{"formula": "a-SiO2 with an OH site density of 4.1 sites/nm²", "case": "reaction O-H* + Ru(EtCp)(dmpd) → O-Ru(EtCp)* + Hdmpd (Ru(EtCp)(dmpd) = (2,4-dimethylpentadienyl)(ethylcyclopentadienyl)ruthenium) at a full inhibitor layer of butylphosphonic acid (bound by BuPO3H2 + OH* → PC4H10O3* + H2O; 3.4 per nm²), cell footprint 1.45 nm², gas pressure set to 10 Pa", "xc": "transition-state theory on ωB97M-V//r2SCAN+rVV10", "remark": "not checked against measurements; from a constrained structure, not a true saddle; one patch of a glass that a learned potential made; the slab has a lower form; with estimated vibrations", "log10 k_fwd (k_fwd in s⁻¹, adsorbed reactant) at 250 °C": -19.0}